Simulation summary

amorphous Ga-Zn oxide (Ga:Zn = 2:1), O atom (bonded to 2 Ga and 2 Zn; 2.91 Å from the defect) at an O vacancy holding two H (charge 0; as two H on metals; the missing O was bonded to 3 Ga; nearest metals Ga at 1.6 Å, Ga at 2.2 Å, Ga at 3.1 Å, Zn at 3.2 Å and Ga at 3.3 Å) by DFT (r2SCAN) (remark: such values missed their lab check; a learned potential made the glass) -> C_Q(¹⁷O) -2.95 MHz, quadrupolar asymmetry 0.80
In in place of one W atom in the top plane of the W(110) surface by RPBE on rescaled rev-vdW-DF2 geometries (remark: the same calculation in rev-vdW-DF2 missed its lab check on pure metals) -> ΔE for host + InH₃(g) → host with In in place of one W + 3/2 H₂(g) + W(s) -2.45 eV, E_seg (vs. equivalent site 4.4 Å deep, negative when this site is preferred) -2.78 eV
Si₄O₅N₂ in the amorphous state, reaction Si-N + NH3 → Si-NH2 + H-N of one molecule with one Si-N bond, for one 1.81 Å bond between the attacked Si (bound to 2 O, 2 N) and the leaving N (bound to 3 Si, at 86° and 150° to the bond), selected for a low-energy transition state by r2SCAN+rVV10 (remark: barely checked against measurements; a learned potential made the glass; probably about 0.2 eV too low, to judge by coupled cluster on molecules) -> TS energy (relative to the isolated molecule and bare glass) 0.14 eV
transition state 1 of the AlF₂(H₂O)-OAl(OH)₂(H₂O) + HF₂⁻ reaction in water (Al–O scission, cluster model of Al₂O₃), 3 further explicit waters, etchant at 1 mol/L, a path on which the metal first binds the new group; at this point: Al-F forms by ωB97M-V/SMD//B3LYP-D4 -> WBI(Al–O_leaving) 0.41, IAO atomic charge at the Al centre 1.55 e, q_IAO(leaving O) -0.91 e, bond order (Wiberg) of the nascent Al–F bond 0.09
S at the fcc Rh Σ5 (210)[001] symmetric tilt GB, Γ = 1/0.81 atoms/nm² by RPBE (remark: the same calculation in r2SCAN missed its lab check) -> lowest segregation energy, referenced to a substitutional site in bulk Rh (negative values favour segregation) -1.66 eV
cluster of 6 Bi atoms on Ti(0001), lowest-energy structure lying parallel to the surface by DFT-PBEsol (remark: the program warned about an electronic state; the slab's magnetism may be an artefact) -> shortest Bi-Bi bond length in the cluster 3.35 Å, closest contact with a surface Ti atom 2.83 Å, net spin magnetisation of the cluster by Hirshfeld partitioning 0.0 μB, binding energy of the cluster to the surface, relative to the free cluster in the same frozen geometry (positive if bound) 18.43 eV
hydroxylated (1̄11) face of monoclinic-phase HfO₂ bearing 2.3 terminal and 2.3 bridging OH groups per square nanometer, F atom (bonded to Mo; F-Mo 1.86 Å) of intact adsorbed MoF6, surface concentration Γ = 0.76 nm⁻² by HSE06 ΔSCF on r2SCAN+rVV10 geometries (remark: its lab check passed, but had no case like this; partly dissociated, with a bond stretched by over 18%) -> F 1s core ionization energy (relative to the vacuum level of the surface with no adsorbate, calibrated using one experimental peak) 689.76 eV
D023 hafnium trialuminide (I4/mmm, #139) by RPBE//rev-vdW-DF2 (remark: not checked against measurements) -> Gibbs free energy of formation at 200 °C (harmonic approximation) -0.358 eV/atom, Gibbs free energy of formation at 300 °C (harmonic approximation) -0.352 eV/atom, Gibbs free energy of formation at 400 °C (harmonic approximation) -0.346 eV/atom
amorphous In-Ga-Zn oxide (In:Ga:Zn = 4:2:3), O atom (bonded to 2 In and 2 Zn; 3.38 Å from the defect) at interstitial H (charge -1; as H on metal; nearest metals In at 1.8 Å, In at 2.1 Å, Zn at 2.5 Å, Ga at 2.5 Å and Zn at 3.2 Å) by DFT (r2SCAN) (remark: such values missed their lab check; a learned potential made the glass; usually not the lowest form at this charge) -> C_Q(¹⁷O) 3.62 MHz, quadrupolar asymmetry 0.43
gaseous Mo(O)H2, name: dihydridooxomolybdenum by binary-encounter-Bethe (BEB) theory on Hartree-Fock orbitals with an ωB97M-V threshold (remark: not checked against measurements; Hartree-Fock's electronic state may differ from DFT's) -> total cross section for ionization by electron impact at 10 eV 0.0396 Å², total cross section for ionization by electron impact at 12 eV 0.234 Å², total cross section for ionization by electron impact at 15 eV 0.968 Å², total cross section for ionization by electron impact at 20 eV 2.54 Å², total cross section for ionization by electron impact at 30 eV 4.62 Å², total cross section for ionization by electron impact at 50 eV 6.18 Å²
free-standing (210) slab of antipolar orthorhombic (Pbca) ZrO₂ with 3 cation layers, clean slab, indexed to a 10.1 × 5.3 × 5.1 Å bulk cell by r2SCAN+rVV10 (remark: not checked against measurements; it may have no barrier to the lower form; only metastable) -> γ_surf (mean of both faces) 2.0 J/m2, E − E(bulk monoclinic P21/c) 1598.2 meV per cation, relative energy (vs. this slab's lowest-energy structure found) 24 meV per cation, abs(E_vac(top face) − E_vac(bottom face)) 0.26 eV
tetragonal (P4mm) PbTiO₃(001) sandwiched between RuO₂-terminated SrRuO₃(001) electrodes under short-circuit conditions, thickness 9 cation planes, terminated by PbO, SrRuO₃ in the cubic perovskite structure strained to match the ferroelectric, abrupt junctions, single-domain state by LDA on r2SCAN+rVV10 geometries (remark: not checked against measurements; the film is so thin that its interfaces distort its middle; a band edge may be pinned at the Fermi level) -> through-thickness electric field in the film (positive along P, negative against it) -3.5 MV/cm
gaseous N,N-dimethylpropylamine (NMe2Pr), C atom (bonded to 2 H and 2 C), molecule in vacuo by r2SCAN+rVV10 -> d_C-H 1.09 Å, internuclear distance of the carbon-carbon bond 1.52 Å
aqueous cleavage of the Si-Si bond of SiH(OSiH3)2-SiH3 (a cluster model of silicon's native oxide) by water, neat H₂O, associative path, 3 added explicit H₂O by r2SCAN-D4/SMD//B3LYP-D4 (remark: this method missed its lab check) -> Gibbs energy of activation at 25 °C taken as the largest increase from the reactants or any preceding minimum 92.9 kJ mol⁻¹, base-10 logarithm of the per-bond Eyring rate (s⁻¹) in neat water at 25 °C -3.5
PtTe (R3̄m, #166), r²SCAN geometry by HSE06 + Boltzmann transport with a constant mean free path (remark: not checked against measurements; without dispersion, so weakly bound layers or chains may lie too far apart) -> three-axis average of the transverse orbital MR at a field-mean free path product of 100 T nm 0.70 %, three-axis average of the transverse orbital MR at a field-mean free path product of 1000 T nm 24 %, longitudinal orbital MR (three-axis average, field × mean free path = 100 T nm) 0.53 %, longitudinal orbital MR (three-axis average, field × mean free path = 1000 T nm) 22 %
amorphous Si3N4 with 4.3 NH2 and 4.3 NH per nm², carrying the product of Ru(tmm)(CO)3 → Ru(tmm)(CO)2* + CO, H2 adsorbed, 1.16 nm² supercell, gas pressure 10 Pa by transition-state theory on ωB97M-V//r2SCAN+rVV10 (remark: not checked against measurements; one patch of a glass that a learned potential made; the slab has a lower form) -> log10 of the fractional coverage of physisorbed or chemisorbed intact molecules in equilibrium with the gas at 250 °C, not counting reactions -7.7
isolated Si⁰–Cs⁰ atom pair, lowest state identified, spin-unrestricted SCF by scalar-relativistic r2SCAN -> expectation value of the S² operator with the atoms 0.25 Å apart 3.75, expectation value of the S² operator with the atoms 0.3 Å apart 3.75, expectation value of the S² operator with the atoms 0.35 Å apart 3.76, expectation value of the S² operator with the atoms 0.4 Å apart 0.78, expectation value of the S² operator with the atoms 0.45 Å apart 0.77, expectation value of the S² operator with the atoms 0.5 Å apart 3.76
AlN (aluminium nitride), C–Li complex (C_N–Li_Al), minimum-energy configuration at every charge state by hybrid DFT (HSE06) (remark: not checked against measurements) -> change in charged-state formation energy at EF = VBM, q = -2, hydrostatic ΔV/V = -1.5% 149 meV, change in charged-state formation energy at EF = VBM, q = -2, hydrostatic ΔV/V = +1.5% -156 meV, ΔE_form (-2% biaxial strain, (001) plane, q = -2, EF at VBM) 799 meV, ΔE_form (+2% biaxial strain, (001) plane, q = -2, EF at VBM) -870 meV, ΔEf (q = -2, EF = E_VBM) at -1% strain under uniaxial stress along [100] 153 meV, ΔEf (q = -2, EF = E_VBM) at +1% strain under uniaxial stress along [100] -158 meV
Si₀.₇₅Ge₀.₂₅(001)-(2×1), clean surface, reaction SiH2Cl2(g) → SiHCl2* + H* (dissociative adsorption) at the two atoms of one dimer (bare Si and bare Si), A = 2.41 nm² per surface cell by HSE06-D3(BJ)//r2SCAN+rVV10 (remark: not checked against measurements; one random arrangement of the alloy) -> pre-reaction adsorption energy, negative when bound -0.61 eV, reaction energy relative to the separated reactants -2.46 eV
the gas-phase dissociative ionization e⁻ + SiMe2(OiPr) → SiMe(OiPr)⁺ + CH3 + 2 e⁻ by r2SCAN-D4//ωB97X-D3(BJ) (remark: not checked against measurements) -> thermochemical reaction threshold ΔE(0 K) 9.73 eV
Pt₃Ge₂ (Cmcm, #63), r²SCAN geometry, a < c < b setting by r2SCAN + Boltzmann transport with a constant mean free path (remark: not checked against measurements) -> three-axis average of the transverse orbital MR at a field-mean free path product of 100 T nm 1.6 %, three-axis average of the transverse orbital MR at a field-mean free path product of 1000 T nm 40 %, longitudinal orbital MR (three-axis average, field × mean free path = 100 T nm) 1.1 %, longitudinal orbital MR (three-axis average, field × mean free path = 1000 T nm) 23 %
reaction Co(acac)* + H* → Co* + Hacac* on Si-terminated CoSi2(111), Hacac: acetylacetone (enol), acac: acetylacetonate by harmonic transition-state theory on r2SCAN+rVV10//rev-vdW-DF2 (remark: the same calculation in rev-vdW-DF2 missed its lab check on barriers) -> log10 of the site-normalized forward rate constant in s⁻¹ at unit coverages, 200 °C 4.3, log10 of the site-normalized forward rate constant in s⁻¹ at unit coverages, 300 °C 6.1, log10 of the site-normalized forward rate constant in s⁻¹ at unit coverages, 400 °C 7.4, log10 of the reverse rate coefficient in s⁻¹ per surface site at 300 °C, for unit coverages of the reacting species 9.4
wurtzite GaN doped with 4.17% B on the cation sites, zero external stress, single Ga₄₆B₂N₄₈ SQS cell, lowest-lying free (unconstrained) switching path found, 48-f.u. cell by DFT (LDA) (remark: not checked against measurements) -> polarization switching barrier 115.5 meV per formula unit
GaN (gallium(III) nitride) (P6₃mc, #186), B4 structure, tensile axis ∥ [21̄1̄0], uniaxial stress state by DFT (r2SCAN) -> effective elastic modulus of the slowest sound wave at tensile strain ε = 22.5% 16.5 GPa
•Si≡Si3 defect near the Al₂O₃/Si(001) interface, bottom interface Si(001)/Al₂O₃, no. 2, 0.6 Å on the Si side by TASK (remark: one site in one model; the same calculation in HSE06 failed its lab check) -> (0/-1) charge transition level above the Si VBM 0.39 eV
gas-phase reaction SiF3N(CH3)2 → CH3NCH2 + SiHF3 by ωB97M-V//PBE0-D3(BJ) (remark: this method missed its lab check on main-group barriers) -> ΔH‡ at 298 K for one step 326.2 kJ mol⁻¹
gas-phase reaction BMe2(NH2) → BMe2 + NH2 by a collision-limit estimate on PBE0-D3(BJ) (remark: not checked against measurements) -> upper bound on log10(k∞/s⁻¹) at 200 °C -41.8, upper bound on log10(k∞/s⁻¹) at 300 °C -31.2, upper bound on log10(k∞/s⁻¹) at 400 °C -23.6
(111) face of bare iridium, ordered monolayer of the phosphonic acid C8H19O3P (R-PO(OH)2 → RPO3H* + ½ H2, R = octyl), molecular coverage 4.49 nm⁻², 2 per periodic cell by rev-vdW-DF2 (remark: this kind of calculation missed its lab check) -> SAM thickness (uncoated surface's top atom to molecules' top atom, H atoms excluded) 11.9 Å
silanol-terminated alpha-quartz SiO₂(0001) (9.7 OH nm⁻², all geminal), ordered monolayer of the aminosilane C15H35NSi (O-H* + R-SiMe2(NMe2) → O-SiMe2R* + HNMe2, R = undecyl), molecular coverage 1.95 nm⁻², 2 per periodic cell by rev-vdW-DF2 (remark: not checked against measurements) -> reaction energy per molecule relative to the uncoated surface and gas-phase molecules (negative = favorable) -1.22 eV, grafting energy per unit area from the vapour onto the ungrafted surface (negative = favourable) -2.4 eV/nm²
sublimation Ga2(tBu)4(CH5N2)2(s) → Ga2(tBu)4(CH5N2)2(g) (CH5N2 has SMILES CN[NH-]), P21/c molecular crystal with 4 formula units in the primitive unit cell by r2SCAN-D4//rev-vdW-DF2 (remark: the same calculation in rev-vdW-DF2 missed its lab check on differences between like compounds) -> sublimation energy at 0 K without ZPE 129.4 kJ mol⁻¹, ΔH_subl at 298 K (est., static energy less 2RT) 124.5 kJ mol⁻¹, D4 dispersion correction to the static sublimation energy 86.9 kJ mol⁻¹
gaseous Co(C8H7F3NO2)2 (C8H7F3NO2 has SMILES Cc1nc(C=C([O-])C(F)(F)F)oc1C), from the crystal with space group P21/c, 4 formula units per primitive cell by rev-vdW-DF2 -> dipole moment μ 8.39 D, Co-O bond length (avg.) 1.919 Å, Co-N bond length (avg.) 1.945 Å
bare molybdenum(110), reaction Ru(EtCp)2 → C14H17Ru* + H* (by C-H scission; Ru(EtCp)2 = bis(ethylcyclopentadienyl)ruthenium) at a full inhibitor layer of bis(dimethylamino)dimethylsilane (bound by SiMe2(NMe2)2 → SiC6H17N2* + ½ H2; 2.0 per nm²), 1.54 nm² supercell, gas pressure 10 Pa by transition-state theory on r2SCAN+rVV10 (remark: not checked against measurements; an unconfirmed saddle; the inhibitors move aside, over an unknown barrier; with estimated vibrations) -> Arrhenius activation energy of the surface reaction starting from the adsorbed state at 250 °C 0.77 eV, log10 of the prefactor of the reaction from the adsorbed state in s⁻¹ at 250 °C 12.9, lg(k/s⁻¹) for the reaction starting from the adsorbed state, 250 °C 5.5, log10 of the backward rate constant (s⁻¹) at 250 °C 0.8, log10 of the reaction probability per surface collision at 250 °C -6.3